DFT results

Crystal  Symmetry  Theory  Result
RbO2 (rubidium superoxide)  I4/mmm  r2SCAN+rVV10, for the best-conducting or the mean polarisation  photon energy at which transitions between bands give an ε2 of 1 for the best-conducting or the mean polarisation 4.87 eV; energy of the lowest plasmon for the best-conducting or the mean polarisation 0.66 eV
NaCl-type thorium mononitride  -  r2SCAN, for the best-conducting or the mean polarisation  photon energy at which transitions between bands give an ε2 of 1 for the best-conducting or the mean polarisation 1.28 eV; energy of the lowest plasmon for the best-conducting or the mean polarisation 2.72 eV
Ca4InO5  I4/m  r2SCAN, for the best-conducting or the mean polarisation  photon energy at which transitions between bands give an ε2 of 1 for the best-conducting or the mean polarisation 3.80 eV; energy of the lowest plasmon for the best-conducting or the mean polarisation 1.86 eV
O7Sc3Y2  C2/m  r2SCAN, for the best-conducting or the mean polarisation  photon energy at which transitions between bands give an ε2 of 1 for the best-conducting or the mean polarisation 5.66 eV; energy of the lowest plasmon for the best-conducting or the mean polarisation 1.78 eV
cubic thulium dihydride  -  r2SCAN, for the best-conducting or the mean polarisation  photon energy at which transitions between bands give an ε2 of 1 for the best-conducting or the mean polarisation 2.32 eV; energy of the lowest plasmon for the best-conducting or the mean polarisation 1.82 eV
Al7Au2N7  P3m1  r2SCAN, for the best-conducting or the mean polarisation  photon energy at which transitions between bands give an ε2 of 1 for the best-conducting or the mean polarisation 0.48 eV
Hf6MgN8  Fm-3m  r2SCAN, for the best-conducting or the mean polarisation  photon energy at which transitions between bands give an ε2 of 1 for the best-conducting or the mean polarisation 2.63 eV; energy of the lowest plasmon for the best-conducting or the mean polarisation 1.85 eV
O3Sr2Y  Immm  r2SCAN+rVV10, for the best-conducting or the mean polarisation  photon energy at which transitions between bands give an ε2 of 1 for the best-conducting or the mean polarisation 5.21 eV; energy of the lowest plasmon for the best-conducting or the mean polarisation 2.36 eV